Calculated properties

| Compound | Symmetry | Theory | Absorption cross section per unit volume of a small sphere in water from 400 to 700 nm [μm²/μm³] | Absorption cross section per unit volume of a small sphere in water from 700 to 1350 nm [μm²/μm³] |
|---|---|---|---|---|
| Ce$_2$N$_6$NbW | #14 | DFT-r2SCAN | 14 | 4.5 |
| WRu2Be | Fm-3m | DFT-r2SCAN | 4.4 | 1.6 |
| InSe$_4$Sn$_2$ | #122 | r2SCAN+rVV10 | 10 | 2.9 |
| C$_4$Hf$_6$P | #63 | DFT-r2SCAN | 14 | 6.6 |
| GePdSr | #14 | DFT-r2SCAN | 24 | 5.9 |
| Au$_3$SbSn$_2$ | #15 | DFT-r2SCAN | 18 | 4.3 |
| Bi$_4$La$_2$Ni | #115 | r2SCAN+rVV10 | 19 | 5.9 |
| RaMgGe | P4/nmm | DFT-r2SCAN | 11 | 1.8 |
| BCaNi$_3$Pt | #191 | DFT-r2SCAN | 17 | 5.8 |
| MgCu4Zn8 | I4/m | DFT-r2SCAN | 10 | 4.3 |
| AlGa$_2$Hf$_3$Ir$_2$Ni | #38 | DFT-r2SCAN | 11 | 3.1 |
| AuPt$_2$Zr | #139 | DFT-r2SCAN | 8.8 | 3.6 |
| Cu$_5$GePd$_4$ | #2 | DFT-r2SCAN | 20 | 4.5 |
| Ta3Nb2Al | Cmmm | DFT-r2SCAN | 13 | 4.4 |
| Ag2ZnGa | Fm-3m | DFT-r2SCAN | 9.2 | 3.4 |
| B$_4$Nb$_3$ | #71 | DFT-r2SCAN | 14 | 5.6 |